Computed values

| Compound | Space group | Case | Functional | Remark | Result |
|---|---|---|---|---|---|
| Si diffusion in bulk fcc Ir | - | - | PBEsol | the same calculation in r2SCAN missed its lab check | relative energy of substitutional Si, referenced to the most stable Si state there 0.00 eV; ΔE(Si_Ir–V_Ir) vs. the lowest-energy Si configuration there 1.73 eV |
| the reaction MoH2Cp2* → MoH2(cyclo[CCHCHCHCH])(Cp)* + H* on Mo/Si-terminated tetragonal MoSi2(110) | - | - | harmonic transition-state theory on r²SCAN+rVV10//rev-vdW-DF2 | the same calculation in rev-vdW-DF2 missed its lab check on barriers | log₁₀ of the forward rate constant kf (s⁻¹) at 200 °C 8.7; log₁₀ of the forward rate constant kf (s⁻¹) at 300 °C 9.4; log₁₀ of the forward rate constant kf (s⁻¹) at 400 °C 9.9; log10 of the reactive sticking probability at 300 °C 0.0 |
| aluminum nitride (AlN) | P6_3mc | ordered alloy with B substituting for 1 of 4 Al atoms, wurtzite-type Al3BN4, charge-neutral Cm cell, B ordered in full (0001) layers, (10-10)[-12-10] shear with the remaining stresses relaxed to zero | r²SCAN | the cell distorts with no load, and only one orientation of that was followed; B has broken a bond, so the cell is no longer wurtzite | normal strain εn across the shear plane at γ = 1.4% 0.0 %; normal strain εn across the shear plane at γ = 3.5% 0.1 %; normal strain εn across the shear plane at γ = 7% 0.3 %; normal strain εn across the shear plane at γ = 10.5% 0.6 %; normal strain εn across the shear plane at γ = 14% 0.9 %; normal strain εn across the shear plane at γ = 17.5% 1.2 % |
| the reaction CH3CH(CH2)O* → CH3CHCH2* + O* on Si/Ti-terminated Ti5Si3(0001) | - | - | harmonic transition-state theory on rev-vdW-DF2 | this method missed its lab check on barriers; the program warned about an electronic state; an adsorbed atom has sunk below the surface; no saddle, as the path falls straight to the products | log10 of the reverse rate constant in s⁻¹ at 300 °C, per site at unit coverages -10.2 |
| C-doped tetragonal (P42/nmc) Hf0.5Zr0.5O2 with C on 1.56% of anion sites and charge-compensating O vacancies on 1.56% of O sites | - | cell and ions relaxed to zero stress, single Hf16Zr16CO62 SQS cell | HSE06 | the same calculation in r2SCAN+rVV10 missed its lab check; the tetragonal cell is distorted, and is tetragonal only on average; the cell is held, and may deform if free | ⟨ε^S⟩, static relative permittivity 59.8; smallest principal value of εr^S (static) 19.5; middle principal static relative permittivity at fixed strain 50.9; ε_max^S (static, largest principal value) 108.9 |
| α-Al2O3(0001) (hydroxylated, bridging OH: 15.3 nm⁻²) | - | band of the symmetric Ru-C stretch of C bonded to O and Ru (mixed with the symmetric Ru-C stretch of C bonded to three C and Ru; skeletal bend at C bonded to three C and Ru; one mode per cell) at the reacting site after the step Ru(dmbd)(CO)3 → Ru(dmbd)(CO)2* + CO (dmbd = 2,3-dimethylbutadiene), supercell cross-section 1.4 nm² | rev-vdW-DF2 | not checked against measurements; the product may have lower forms | out-of-plane IR intensity per cell 0.2 km/mol |
| gas-phase oxidative addition Ru(chd)(CO)2 + H2S → RuH(chd)(SH)(CO)2 | - | chd: 1,3-cyclohexadiene | transition-state theory with Eckart tunneling on r²SCAN-D4//ωB97X-D3(BJ) | the same calculation in ωB97M-V missed its lab check on rates; overstated, as the saddle lies below the reactants; may be far slower at low pressure | log₁₀ of the rate coefficient in cm³ molecule⁻¹ s⁻¹ at 100 °C in the high-pressure limit -10.0; log₁₀ of the rate coefficient in cm³ molecule⁻¹ s⁻¹ at 200 °C in the high-pressure limit -10.8; log₁₀ of the rate coefficient in cm³ molecule⁻¹ s⁻¹ at 300 °C in the high-pressure limit -11.3; log₁₀ of the rate coefficient in cm³ molecule⁻¹ s⁻¹ at 400 °C in the high-pressure limit -11.6 |
| layered hexagonal GaN co-doped with 8.33 cat% Mg and 8.33 cat% Ti, held flat | - | 0% biaxial strain relative to the wurtzite phase's (0001) plane, one Ga40Mg4Ti4N48 SQS cell | HSE06 on r²SCAN+rVV10 geometries | not checked against measurements | energy relative to the wurtzite film 461.1 meV per formula unit |
| zinc-blende SiGe | F-43m | phosphorus substituting for germanium adjacent to a germanium vacancy defect (PGe–VGe), chemically ordered alloy, total spin moment of 0 μ_B in the +1 charge state and 1 μ_B in the 0 charge state, with the 0 state in a metastable geometry | r²SCAN | the same atoms are lower as another defect; from an extrapolated curve; such barriers missed their lab check, and real ones can be far lower | classical barrier for electron capture at charge state +1 (configuration-coordinate diagram) 2.44 eV |
| V_C near the nitrided SiO2/4H-SiC interface on the polar faces | - | 0.8 Å into the 4H-SiC from interface 2, the C face, (000-1), of 4H-SiC against nitrided SiO2, at a site bonded to 1 O + 3 Si | r²SCAN | one site in one model; a metastable level in HSE06; the defect moves or rebonds away from this site; the same calculation in HSE06 missed its lab check | (+2/+1) charge transition level above the VBM of 4H-SiC 0.41 eV |
| parallel bilayer GaSe-type AlS, AbbA BccB to AbbA CaaC sliding pathway | - | sites labeled bottom to top, uppercase for anions and lowercase for cations | LDA | not checked against measurements | energy per unit length of a shear soliton (FK model) 0.635 eV/nm; FK-model line energy of a tensile stacking boundary 1.039 eV/nm; tensile domain wall width (Frenkel-Kontorova model) 7.46 nm |
| reaction Rh(cod)(Cp)* → Rh(cyclo[CCH2CH2CHCHCH2CH2CH])(Cp)* + H* on Rh(211) precovered with 11.2 H per nm² | - | 1.78 nm² cell, cod: 1,5-cyclooctadiene | r²SCAN+rVV10//rev-vdW-DF2 | the same calculation in rev-vdW-DF2 missed its lab check on clean surfaces' barriers; the barrier may be too high, as the path starts above the reactants' lowest state; the slab's lower magnetic state isn't used | ETS relative to the gas-phase reactant -2.06 eV; TS energy shift, covered minus clean surface, gas-referenced 1.38 eV |
| β-phase Ga2O3(-201) with an amorphous Al2O3 overlayer | - | O atom (bonded to 3 Ga at 1.88 to 1.91 Å; 2.7 Å from the defect's centre; 1.0 Å into the β-Ga2O3 from the interface) at interstitial H (charge -1; 1.1 Å into the amorphous Al2O3 from the interface) in a stack | r²SCAN ΔSCF on HSE06 geometries | atoms' shifts narrowly missed their lab check; one small model of the interface; the glass has partly ordered | O 1s core-level shift relative to the same atom in the defect-free structure -0.64 eV |
| a shorted capacitor of polar (Pca21) Hf0.5Zr0.5O2 (111) between Ir(111) electrodes | - | 6 cation planes thick, ordered alloy, fcc Ir strained to fit the film, abrupt single-domain model, polarization counted from cubic fluorite, with 1/2 H added for each outermost cation at its top interface, polarized away from the top interface | PBEsol with a finer k-mesh on r²SCAN+rVV10 geometries | not checked against measurements; includes any change in the interface's reconstruction | energy change from the stoichiometric interface, relative to H2 at 0 K, uncorrected -0.41 eV per H added |
| gaseous Fe(CO)3(PF3) | - | name: tricarbonyl(trifluorophosphine)iron | PBE0-D3(BJ)//ωB97X-D3(BJ) | not checked against measurements; a ground state's spin is unsure | vertical IP 8.36 eV; adiabatic IP 7.37 eV; adiabatic EA 2.37 eV |
| initially bare amorphous InGaZnO4, after adsorbing 6.0 HCl per nm² | - | 1.16 nm² cell | r²SCAN+rVV10 | a rebuilt layer, which a real surface needn't reach; one patch of a glass that a learned potential made | ⟨q_Bader⟩ before modification, surface Zn sites taking up 1 added Cl 1.30 e; average Bader charge on surface Zn atoms with 1 added Cl, after surface modification 1.30 e; average initial length of the Zn–O back bonds left unbroken by the modification, for surface Zn atoms that bond to 1 added Cl 1.970 angstrom; final mean length of surviving Zn–O back bonds at surface Zn coordinated by 1 added Cl 1.948 angstrom |
| initially unmodified, bare monoclinic WO3(001) in which 0.9 O per square nanometre have each given way to 2 Cl | - | reaction O(surface) + 2 HCl(g) → 2 Cl(surface) + H2O(g), 1.08 nm^2 surface supercell | rev-vdW-DF2//r²SCAN+rVV10 | not checked against measurements | mean reaction energy between zero coverage and this coverage -0.28 eV |
| gas-phase dissociative electron attachment e⁻ + Zr(iPr)Cl3 → Zr(iPr)Cl2 + Cl⁻ | - | - | CCSD(T)//ωB97X-D3(BJ) | not checked against measurements | 0 K thermochemical limit for the reaction 1.54 eV |
| the aqueous equilibrium [Hg(C3H4N2)(H2O)5]²⁺ + C3H4N2 ⇌ [Hg(C3H4N2)2(H2O)2]²⁺ + 3 H2O | - | ligand, in any protonation state: imidazole | ωB97M-V/C-PCM//B3LYP-D4 with no outer waters | the same calculation in ωB97M-V/SMD missed its lab check | base-10 logarithm of the binding constant K at 25 °C 8.9 |
| pristine (001) facet of m-HfO2 | - | surface Hf atom (bonded to 4 O, and to O and F of the adsorbate; 0.8 Å below the adsorbate-free surface's top heavy atom) beside intact adsorbed hexafluoroacetylacetone (enol), θ = 0.95 nm⁻² | HSE06 ΔSCF on r²SCAN+rVV10 geometries | its lab check passed, but had no case like this; the surface is metastable, as it has a lower form; at best metastable, as a reacted form is lower; a bond of the surface opens; less sure for a transition metal in a compound | Hf 4f7/2 binding energy shift relative to the substrate peak 0.35 eV |
| aqueous-phase scission of the silicon–oxygen bond in Si(OSiH3)2(OH)-OH (a molecular model for SiO2) by the H2PO4⁻ ion | - | explicit solvation by 3 further H2O, 1 mol dm⁻³ etchant, by an associative mechanism | LC-ωPBE-D3(BJ)/SMD//B3LYP-D4 | this method missed its lab check | Gibbs free energy of the product complex relative to the separated reactants at 25 °C 4.1 kJ mol⁻¹ |
| β-Si3N4(10-10) surface with 4.5 NH2 groups and 4.5 NH groups per nm² | - | etch step (*N)2SiF2 + HF(g) + H2O(g) → (*N)SiF3 + *NH + H2O(g) (HF breaking the Si-N back bond, with H2O as the proton's relay; once the site has reacted with 1 HF), supercell cross-section 1.32 nm² | HSE06-D3(BJ)//r²SCAN+rVV10 | not checked against measurements | energy change on co-adsorbing the two unreacted molecules (negative means bound) -1.43 eV; ΣE(isolated products) − ΣE(isolated reactants) -1.07 eV; energy of the adsorbed products relative to the separated reactants -1.66 eV; desorption energy E_des of the volatile product 0.58 eV |
| 5-layer MoSe2 film with stacking AbA BcB CaC BcB AbA, lettered from the bottom | - | sites labeled bottom to top, uppercase for anions and lowercase for cations | r²SCAN+rVV10 | not checked against measurements | binding energy per interface between layers 21.74 meV/Å² |
| amorphous 3:1:1 indium-gallium-zinc oxide | - | O atom (bonded to 1 In, 1 Ga and 1 Zn; 3.85 Å from the defect) at an O vacancy (charge 0; the missing O was bonded to 4 In; nearest metals In at 1.8 Å, In at 1.9 Å, In at 2.3 Å, In at 2.8 Å and Zn at 3.8 Å) | LAK on r²SCAN geometries | such values missed their lab check; a learned potential made the glass; the structure isn't a minimum in HSE06; includes a lasting rearrangement of the glass | oxygen-17 quadrupolar coupling C_Q 5.12 MHz |